First-principles data

At the r2SCAN+rVV10 level, F(ads) on bare Nb(110), atomic adsorption (adsorbate loading of 0.81 per nm²) shows an adsorption-induced deformation energy of the surface of 0.10 eV, an interaction energy (E_int) of the distorted fragments, adsorbate and surface of -6.01 eV, a non-local dispersion part of the adsorption energy of -0.08 eV, a ΔE_ZPE on adsorption of 0.05 eV and a highest harmonic wavenumber of the adsorbate of 373 cm-1. At the r2SCAN+rVV10 level, EtI adsorbed on Ru(0001), with a full layer of H in fcc hollows (undissociated, 0.99 molecules/nm²) shows an adsorption-induced deformation energy of the surface of 0.01 eV, a distortion energy of the adsorbate, E_dist,ads of 0.00 eV, an interaction energy (E_int) of the distorted fragments, adsorbate and surface of -0.47 eV and a non-local dispersion part of the adsorption energy of -0.33 eV. At the r2SCAN+rVV10 level, H2O adsorbed on hydroxylated wurtzite ZnO(10-10), with 3.0 terminal OH, 3.0 bridging OH and 3.0 H2O per nm² (undissociated, 0.75 molecules/nm²) shows an adsorption-induced deformation energy of the surface of 0.45 eV, a distortion energy of the adsorbate, E_dist,ads of 0.04 eV, an interaction energy (E_int) of the distorted fragments, adsorbate and surface of -1.15 eV, a non-local dispersion part of the adsorption energy of -0.11 eV, a ΔE_ZPE on adsorption of 0.11 eV and a highest harmonic wavenumber of the adsorbate of 3768 cm-1. According to r2SCAN+rVV10, Si(100)-(2×1) with one F on each dimer atom and adsorbed SiF4 (undissociated, 0.85 molecules/nm²) has an adsorption-induced deformation energy of the surface of 0.01 eV, a distortion energy of the adsorbate, E_dist,ads of 0.01 eV, an interaction energy (E_int) of the distorted fragments, adsorbate and surface of -0.44 eV, a non-local dispersion part of the adsorption energy of -0.21 eV, a ΔE_ZPE on adsorption of 0.02 eV and a highest harmonic wavenumber of the adsorbate of 1031 cm-1. According to r2SCAN+rVV10, Sn(NMe2)4 adsorbed on hydroxylated monoclinic HfO2(-111), with 2.3 terminal OH and 2.3 bridging OH per nm² (undissociated, 0.76 molecules/nm²) (remark: at best metastable, as a reacted form is lower in r2SCAN+rVV10) has an adsorption-induced deformation energy of the surface of 1.07 eV, a distortion energy of the adsorbate, E_dist,ads of 1.43 eV, an interaction energy (E_int) of the distorted fragments, adsorbate and surface of -4.89 eV and a non-local dispersion part of the adsorption energy of -1.10 eV. At the r2SCAN+rVV10 level, SiCl3 on clean Cu(111) (undissociated, 1.14 molecules/nm²) shows an adsorption-induced deformation energy of the surface of 0.03 eV, a distortion energy of the adsorbate, E_dist,ads of 0.27 eV, an interaction energy (E_int) of the distorted fragments, adsorbate and surface of -2.81 eV, a non-local dispersion part of the adsorption energy of -0.46 eV, a ΔE_ZPE on adsorption of 0.01 eV and a highest harmonic wavenumber of the adsorbate of 521 cm-1. At the r2SCAN+rVV10 level, adsorbed N2H4 on a hydroxylated rutile SnO2(110) slab with 4.7 terminal OH and 4.7 bridging OH per square nanometre (undissociated, 0.78 molecules/nm²) shows an adsorption-induced deformation energy of the surface of 0.19 eV, a distortion energy of the adsorbate, E_dist,ads of 0.01 eV, an interaction energy (E_int) of the distorted fragments, adsorbate and surface of -0.89 eV, a non-local dispersion part of the adsorption energy of -0.17 eV, a ΔE_ZPE on adsorption of 0.08 eV and a highest harmonic wavenumber of the adsorbate of 3535 cm-1. According to r2SCAN+rVV10, XeF2 on CH3-passivated amorphous SiO2 with 4.1 Si-bound CH3 groups per square nanometre (undissociated, 0.69 molecules/nm²) (remark: one small patch, and a learned potential made the glass; at best metastable, as a reacted form is lower in r2SCAN+rVV10) has an adsorption-induced deformation energy of the surface of 0.06 eV, a distortion energy of the adsorbate, E_dist,ads of 0.00 eV, an interaction energy (E_int) of the distorted fragments, adsorbate and surface of -0.55 eV, a non-local dispersion part of the adsorption energy of -0.36 eV, a ΔE_ZPE on adsorption of 0.02 eV and a highest harmonic wavenumber of the adsorbate of 523 cm-1. At the r2SCAN+rVV10 level, SiH2(NEt2)2 adsorbed on TiN(111), with a full layer of O in the places of the next N (coverage 0.68 per nm², intact) (remark: an idealized termination; at best metastable, as a reacted form is lower in r2SCAN+rVV10; a bond of the surface opens) shows an adsorption-induced deformation energy of the surface of 1.49 eV, a distortion energy of the adsorbate, E_dist,ads of 0.53 eV, an interaction energy (E_int) of the distorted fragments, adsorbate and surface of -3.37 eV and a non-local dispersion part of the adsorption energy of -0.60 eV. At the r2SCAN+rVV10 level, H2S on alpha-Al2O3(1-102) bearing 4.1 singly coordinated OH and 4.1 bridging OH per nm² (undissociated, 0.82 molecules/nm²) (remark: at best metastable, as a reacted form is lower in r2SCAN+rVV10) shows an adsorption-induced deformation energy of the surface of 0.54 eV, a distortion energy of the adsorbate, E_dist,ads of 0.09 eV, an interaction energy (E_int) of the distorted fragments, adsorbate and surface of -1.62 eV, a non-local dispersion part of the adsorption energy of -0.21 eV, a ΔE_ZPE on adsorption of 0.08 eV and a highest harmonic wavenumber of the adsorbate of 2658 cm-1. According to r2SCAN+rVV10, Ge(100)-(2×1) with one Cl on each dimer atom and adsorbed SiH2I2 (undissociated, 0.78 molecules/nm²) (remark: at best metastable, as a reacted form is lower in r2SCAN+rVV10) has an adsorption-induced deformation energy of the surface of 0.01 eV, a distortion energy of the adsorbate, E_dist,ads of 0.00 eV, an interaction energy (E_int) of the distorted fragments, adsorbate and surface of -0.33 eV, a non-local dispersion part of the adsorption energy of -0.24 eV, a ΔE_ZPE on adsorption of 0.02 eV and a highest harmonic wavenumber of the adsorbate of 2278 cm-1. At the r2SCAN+rVV10 level, O(ads) on bare Ta(110), atomic adsorption (adsorbate loading of 0.81 per nm²) shows an adsorption-induced deformation energy of the surface of 0.25 eV, an interaction energy (E_int) of the distorted fragments, adsorbate and surface of -8.50 eV, a non-local dispersion part of the adsorption energy of -0.09 eV, a ΔE_ZPE on adsorption of 0.08 eV and a highest harmonic wavenumber of the adsorbate of 478 cm-1. At the r2SCAN+rVV10 level, iPrOH adsorbed on Co(0001), with a full layer of H in fcc hollows (undissociated, 1.19 molecules/nm²) shows an adsorption-induced deformation energy of the surface of 0.01 eV, a distortion energy of the adsorbate, E_dist,ads of 0.00 eV, an interaction energy (E_int) of the distorted fragments, adsorbate and surface of -0.38 eV and a non-local dispersion part of the adsorption energy of -0.27 eV. According to r2SCAN+rVV10, BH3 on a β-Si3N4(0001) substrate with NH2 and NH areal densities of 6.0 and 6.0 nm⁻², respectively (undissociated, 0.67 molecules/nm²) has an adsorption-induced deformation energy of the surface of 0.33 eV, a distortion energy of the adsorbate, E_dist,ads of 0.77 eV, an interaction energy (E_int) of the distorted fragments, adsorbate and surface of -2.86 eV, a non-local dispersion part of the adsorption energy of -0.12 eV, a ΔE_ZPE on adsorption of 0.14 eV and a highest harmonic wavenumber of the adsorbate of 2451 cm-1. At the r2SCAN+rVV10 level, ClF3 on free-standing monolayer MoS2 with 1/16 of the top-layer S atoms removed (undissociated, 0.72 molecules/nm²) (remark: at best metastable, as a reacted form is lower in r2SCAN+rVV10) shows an adsorption-induced deformation energy of the surface of 0.01 eV, a distortion energy of the adsorbate, E_dist,ads of 0.03 eV, an interaction energy (E_int) of the distorted fragments, adsorbate and surface of -0.43 eV, a non-local dispersion part of the adsorption energy of -0.19 eV, a ΔE_ZPE on adsorption of 0.01 eV and a highest harmonic wavenumber of the adsorbate of 638 cm-1. At the r2SCAN+rVV10 level, GeH4 adsorbed on hydroxylated hexagonal La2O3(0001), with 10.0 OH per nm² (coverage 0.83 per nm², intact) (remark: one of several forms of this termination; the surface is metastable, as it has a lower form) shows an adsorption-induced deformation energy of the surface of 0.03 eV, a distortion energy of the adsorbate, E_dist,ads of 0.00 eV, an interaction energy (E_int) of the distorted fragments, adsorbate and surface of -0.38 eV, a non-local dispersion part of the adsorption energy of -0.20 eV, a ΔE_ZPE on adsorption of 0.04 eV and a highest harmonic wavenumber of the adsorbate of 2165 cm-1. At the r2SCAN+rVV10 level, SiMe3(OMe) adsorbed on hydroxylated monoclinic ZrO2(-111), with 4.5 bridging OH per nm² (undissociated, 0.75 molecules/nm²) (remark: a bond of the surface opens) shows an adsorption-induced deformation energy of the surface of 0.35 eV, a distortion energy of the adsorbate, E_dist,ads of 0.24 eV, an interaction energy (E_int) of the distorted fragments, adsorbate and surface of -1.65 eV and a non-local dispersion part of the adsorption energy of -0.45 eV. According to r2SCAN+rVV10, BCl3 adsorbed on bare NiAl(110) (coverage 1.08 per nm², intact) has an adsorption-induced deformation energy of the surface of 0.15 eV, a distortion energy of the adsorbate, E_dist,ads of 2.83 eV, an interaction energy (E_int) of the distorted fragments, adsorbate and surface of -3.65 eV, a non-local dispersion part of the adsorption energy of -0.40 eV, a ΔE_ZPE on adsorption of -0.02 eV and a highest harmonic wavenumber of the adsorbate of 703 cm-1. At the r2SCAN+rVV10 level, pyridine adsorbed on bare anatase TiO2(101) (coverage 0.86 per nm², intact) shows an adsorption-induced deformation energy of the surface of 0.25 eV, a distortion energy of the adsorbate, E_dist,ads of 0.02 eV, an interaction energy (E_int) of the distorted fragments, adsorbate and surface of -1.62 eV and a non-local dispersion part of the adsorption energy of -0.30 eV. At the r2SCAN+rVV10 level, HfF4 on unpassivated RuO2(110) (undissociated, 0.85 molecules/nm²) (remark: the slab's magnetism is unchecked; the slab's magnetism is probably much exaggerated) shows an adsorption-induced deformation energy of the surface of 0.64 eV, a distortion energy of the adsorbate, E_dist,ads of 2.93 eV, an interaction energy (E_int) of the distorted fragments, adsorbate and surface of -6.43 eV, a non-local dispersion part of the adsorption energy of -0.48 eV, a ΔE_ZPE on adsorption of 0.04 eV and a highest harmonic wavenumber of the adsorbate of 658 cm-1. According to r2SCAN+rVV10, atomic Cl adsorbed on bare zinc-blende ZnS(110) (coverage 0.82 per nm²) (remark: the gap nearly closes, so it's sensitive to the cell and method) has an adsorption-induced deformation energy of the surface of 0.54 eV, an interaction energy (E_int) of the distorted fragments, adsorbate and surface of -2.01 eV, a non-local dispersion part of the adsorption energy of -0.12 eV, a ΔE_ZPE on adsorption of 0.02 eV and a highest harmonic wavenumber of the adsorbate of 313 cm-1. At the r2SCAN+rVV10 level, F(ads) on bare Rh(111), atomic adsorption (adsorbate loading of 1.01 per nm²) shows an adsorption-induced deformation energy of the surface of 0.09 eV, an interaction energy (E_int) of the distorted fragments, adsorbate and surface of -3.83 eV, a non-local dispersion part of the adsorption energy of -0.10 eV, a ΔE_ZPE on adsorption of 0.04 eV and a highest harmonic wavenumber of the adsorbate of 364 cm-1. At the r2SCAN+rVV10 level, Mo(NtBu)2(NMe2)2 adsorbed on bare W(110) (undissociated, 0.67 molecules/nm²) (remark: partly dissociated, with a bond stretched by over 18%; at best metastable, as a reacted form is lower in r2SCAN+rVV10) shows an adsorption-induced deformation energy of the surface of 0.67 eV, a distortion energy of the adsorbate, E_dist,ads of 7.09 eV, an interaction energy (E_int) of the distorted fragments, adsorbate and surface of -12.86 eV and a non-local dispersion part of the adsorption energy of -1.83 eV. According to r2SCAN+rVV10, CH2(ads) on bare cubic-phase TaN(100), distorted (undissociated, 0.65 molecules/nm²) (remark: the thin slab distorts; the surface is metastable, as it has a lower form) has an adsorption-induced deformation energy of the surface of 1.08 eV, a distortion energy of the adsorbate, E_dist,ads of 0.22 eV, an interaction energy (E_int) of the distorted fragments, adsorbate and surface of -5.47 eV, a non-local dispersion part of the adsorption energy of -0.12 eV, a ΔE_ZPE on adsorption of 0.19 eV and a highest harmonic wavenumber of the adsorbate of 3077 cm-1. At the r2SCAN+rVV10 level, HfCp(NMe2)3 adsorbed on bare Cu2O(111) (coverage 0.81 per nm², intact) (remark: partly dissociated, with a bond stretched by over 18%; distant slab atoms move, so it may depend on the cell's size; the surface is metastable, as it has a lower form) shows an adsorption-induced deformation energy of the surface of 1.01 eV, a distortion energy of the adsorbate, E_dist,ads of 3.20 eV, an interaction energy (E_int) of the distorted fragments, adsorbate and surface of -7.54 eV and a non-local dispersion part of the adsorption energy of -1.08 eV. According to r2SCAN+rVV10, NH3 adsorbed on 4H-SiC(0001) with monolayer H termination of the top Si atoms (undissociated, 1.02 molecules/nm²) has an adsorption-induced deformation energy of the surface of 0.00 eV, a distortion energy of the adsorbate, E_dist,ads of -0.01 eV, an interaction energy (E_int) of the distorted fragments, adsorbate and surface of -0.09 eV, a non-local dispersion part of the adsorption energy of -0.07 eV, a ΔE_ZPE on adsorption of 0.02 eV and a highest harmonic wavenumber of the adsorbate of 3584 cm-1. At the r2SCAN+rVV10 level, AlMe3 adsorbed on a free monolayer of WS2 (undissociated, 0.72 molecules/nm²) shows an adsorption-induced deformation energy of the surface of 0.00 eV, a distortion energy of the adsorbate, E_dist,ads of 0.09 eV, an interaction energy (E_int) of the distorted fragments, adsorbate and surface of -0.62 eV and a non-local dispersion part of the adsorption energy of -0.34 eV. According to r2SCAN+rVV10, Zr(NEtMe)4 adsorbed on fluorinated β-Ga2O3(010), with 2.9 terminal F and 8.7 bridging F per nm² (coverage 0.49 per nm², intact) (remark: the surface is metastable, as it has a lower form; a bond of the surface opens) has an adsorption-induced deformation energy of the surface of 2.44 eV, a distortion energy of the adsorbate, E_dist,ads of 2.28 eV, an interaction energy (E_int) of the distorted fragments, adsorbate and surface of -8.39 eV and a non-local dispersion part of the adsorption energy of -1.11 eV. According to r2SCAN+rVV10, CoCp2 adsorbed on bare amorphous InGaZnO4 (undissociated, 0.86 molecules/nm²) (remark: the gap nearly closes, so it's sensitive to the cell and method; one small patch, and a learned potential made the glass) has an adsorption-induced deformation energy of the surface of 0.23 eV, a distortion energy of the adsorbate, E_dist,ads of 0.11 eV, an interaction energy (E_int) of the distorted fragments, adsorbate and surface of -2.00 eV and a non-local dispersion part of the adsorption energy of -0.46 eV.